radium carbonate (R3m, #160)
functional: r²SCAN, of the electrons alone, at long wavelengths
real part of the refractive index: 1.655
birefringence magnitude: 0.171

copper(I) bromide (Fm-3m, #225)
functional: r²SCAN+rVV10
lowest optical phonon frequency: 52 1/cm
ω_max(Γ) with LO–TO splitting: 121 1/cm
vibrational frequency of copper moving in phase with its own copies: 61 1/cm

Y3Si2C2 (Cmmm, #65)
functional: DFT (r2SCAN)
flat-surface solar absorptance: 54 %
plasmonic quality factor −ε_1/ε_2 at 532 nm: 0.00
reflectance at 532 nm: 40 %
visible light transmittance of a film 10 nm thick: 35 %
polarization-dependent reflectance difference (532 nm): 5 points

AlRuNaH6 (F-43m, #216)
functional: DFT (r2SCAN)
volume per atom: 7.7 Å³/atom

HgAs2O6 (P-31m), temperature: 300
functional: Boltzmann equation in PET-MAD, on a structure that the potential relaxed and DFT didn't
Tr(κ_L)/3 at 300 K (BTE, ML interatomic potential): 8.03 W m⁻¹ K⁻¹
κ_L along the highest-κ_L direction (BTE, MLIP, 300 K): 10.30 W m⁻¹ K⁻¹
MLIP-BTE phonon thermal conductivity at 300 K, minimised over all directions: 3.48 W m⁻¹ K⁻¹
lattice thermal conductivity anisotropy ratio κ_max/κ_min at 300 K (BTE, machine-learned potential): 2.96
orientation-averaged phonon thermal conductivity at 300 K excluding phonon-isotope scattering (BTE with MLIP force constants): 8.06 W m⁻¹ K⁻¹
mean relative phonon linewidth at 300 K (BTE, machine-learning potential): 1.1 %

VNiCs2I6 (Fm-3m, #225)
functional: r²SCAN+U
calculated smallest valence-to-conduction band separation at the same k-point: 0.96 eV

ZrLu2F10 (Pmma, #51)
functional: DFT (r2SCAN)
volume per atom: 18.1 Å³/atom

PtPdTe3 (R-3m, #166)
functional: vdW-DF-cx
formation energy: -0.36 eV per atom